Computed values

orthorhombic Fe14AlSn (Cmmm), (010) in-plane biaxial strain of -1% by hybrid DFT (HSE06) -> D(E) averaged from about 0.4 eV below to about 0.4 eV above EF 0.337 states/eV per atom, spin polarisation in the vicinity of the Fermi level -46.78 %, highest spin magnetic moment among all atomic sites 3.030 μB
triclinic Co3RuNi4Si4 (P-1), (100) plane strained biaxially by +2%, remaining dimensions unchanged by DFT (r2SCAN) -> D(E) averaged from about 0.4 eV below to about 0.4 eV above EF 0.806 states/eV per atom, E(ε) − E(0) 13.84 meV per atom, mean in-plane normal stress in the tension-positive convention 9.617 GPa
tetragonal TaPd9Ga2 (P4/mmm) by hybrid DFT (HSE06) -> D(E) averaged from about 0.4 eV below to about 0.4 eV above EF 0.286 states/eV per atom
trigonal ordered SnSSe0.25Te0.75 (P3m1), (0001) in-plane biaxial strain of +2% by r2SCAN+D3(BJ) -> D(E) averaged from about 0.4 eV below to about 0.4 eV above EF 0.209 states/eV per atom, E(ε) − E(0) 6.757 meV per atom, mean in-plane normal stress in the tension-positive convention 2.026 GPa
monoclinic SnGeSi7C3 (Cm), (001) in-plane biaxial strain of -3% by DFT (PBEsol) -> D(E) averaged from about 0.4 eV below to about 0.4 eV above EF 0.229 states/eV per atom, E(ε) − E(0) 17.64 meV per atom, mean in-plane normal stress in the tension-positive convention -5.845 GPa
tetragonal IrMn (P4/mmm), [110], [001] shear strain component = +1.2% by WC -> D(E) averaged from about 0.4 eV below to about 0.4 eV above EF 0.973 states/eV per atom, highest spin magnetic moment among all atomic sites 1.954 μB
trigonal Au5Cu4Ge2Sb (P3m1) by DFT (PBEsol) -> D(E) averaged from about 0.4 eV below to about 0.4 eV above EF 0.355 states/eV per atom
monoclinic ordered Cd0.125Hg0.875Te (C2/m) by v2-sregTM -> D(E) averaged from about 0.4 eV below to about 0.4 eV above EF 0.483 states/eV per atom
CrRh2Pb (I4/mmm), +1% biaxial strain in the (001) plane by LDA (VWN) -> D(E) averaged from about 0.4 eV below to about 0.4 eV above EF 0.739 states/eV per atom, highest spin magnetic moment among all atomic sites 2.887 μB
orthorhombic W2TiMoTe8 (Pmm2) by r2SCAN+rVV10 -> D(E) averaged from about 0.4 eV below to about 0.4 eV above EF 0.406 states/eV per atom
rhombohedral InNiF6 (R-3), AFM, alternating (0001) planes by DFT (r2SCAN) -> D(E) averaged from about 0.4 eV below to about 0.4 eV above EF 0.342 states/eV per atom, highest spin magnetic moment among all atomic sites 0.961 μB
trigonal Hf3Zr2VN6 (P3m1) by DFT (r2SCAN) -> D(E) averaged from about 0.4 eV below to about 0.4 eV above EF 0.402 states/eV per atom, Hill-averaged shear modulus GH 146.6 GPa, polycrystalline Young's modulus (Hill) 372.3 GPa, elastic tensor component C11 507.9 GPa, elastic tensor component C12 152.6 GPa, elastic tensor component C13 135.3 GPa
monoclinic Cu5Co2Ni5 (C2/m) by hybrid DFT (HSE06) -> D(E) averaged from about 0.4 eV below to about 0.4 eV above EF 0.263 states/eV per atom, spin polarisation in the vicinity of the Fermi level -15.61 %, highest spin magnetic moment among all atomic sites 2.195 μB
monoclinic NbWCu2Al4 (C2) by DFT (PBEsol) -> D(E) averaged from about 0.4 eV below to about 0.4 eV above EF 0.596 states/eV per atom
monoclinic Ru5Co2 (C2/m), parallel spin alignment by AM05 -> D(E) averaged from about 0.4 eV below to about 0.4 eV above EF 1.184 states/eV per atom, spin polarisation in the vicinity of the Fermi level -15.76 %, highest spin magnetic moment among all atomic sites 1.470 μB
PbGe11Si2 (R3m) by DFT (r2SCAN) -> D(E) averaged from about 0.4 eV below to about 0.4 eV above EF 0.087 states/eV per atom
Zr3PdSi3 (C2/m) by WC -> D(E) averaged from about 0.4 eV below to about 0.4 eV above EF 0.461 states/eV per atom
L10 RhMn by WC -> D(E) averaged from about 0.4 eV below to about 0.4 eV above EF 1.150 states/eV per atom, highest spin magnetic moment among all atomic sites 2.412 μB [experiment: ordered moment 2.3 μB (tetragonal CuAu (L1_0) type, for Mn, 77 K, neutron diffraction)]
cubic Rb2LiNiF6 (Fm-3m), ferromagnetic by r2SCAN-L -> D(E) averaged from about 0.4 eV below to about 0.4 eV above EF 0.265 states/eV per atom, spin polarisation in the vicinity of the Fermi level 98.67 %, highest spin magnetic moment among all atomic sites 0.892 μB
monoclinic Ni7Zn3 (C2/m), ferromagnetic by hybrid DFT (HSE06) -> D(E) averaged from about 0.4 eV below to about 0.4 eV above EF 0.299 states/eV per atom, spin polarisation in the vicinity of the Fermi level -29.73 %, highest spin magnetic moment among all atomic sites 0.844 μB
CoPd7Pt (Imm2), spins alternating (110) planes by MS-PBEl -> D(E) averaged from about 0.4 eV below to about 0.4 eV above EF 1.145 states/eV per atom, highest spin magnetic moment among all atomic sites 2.369 μB
monoclinic TiNi3Si2 (C2/m) by HISS -> D(E) averaged from about 0.4 eV below to about 0.4 eV above EF 0.375 states/eV per atom
orthorhombic ZrFeOs2B2 (Cmmm), ↑↑↓ by DFT (PBEsol) -> D(E) averaged from about 0.4 eV below to about 0.4 eV above EF 0.735 states/eV per atom, spin polarisation in the vicinity of the Fermi level -5.80 %, highest spin magnetic moment among all atomic sites 1.252 μB
tetragonal V2Au3Zn (P4/mmm) by MGGAC -> D(E) averaged from about 0.4 eV below to about 0.4 eV above EF 0.581 states/eV per atom, highest spin magnetic moment among all atomic sites 2.056 μB